Compound, System, Theory, Remark, Lower limit of log_10[R_uptake(Mo(110))/R_uptake(SiO2)] at 550 °C, "Upper bound on log10 of the uptake-rate ratio, Mo(110) to SiO2, at 550 °C"
clean Mo(110) compared with amorphous SiO2 with an OH density of 4.1 nm⁻², "initial uptake of MoCl5 after the inhibitor 1,3-dimethylimidazol-2-ylidene (100 Pa; a full layer wherever it stays), under 10 Pa of precursor", transition-state theory on optB88-vdW//r2SCAN+rVV10 (no better than guessing on published processes), "r2SCAN+rVV10 missed its lab check on sticking probabilities; first steps on ideal surfaces, not a film's selectivity; one patch of a glass that a learned potential made; the limits are for a further step that takes 1 s or no time; the slab has a lower form; this approach missed its lab check on selectivity; uptake on Mo(110) may be too high; uptake on SiO2 may be too low", -3.7, 1.0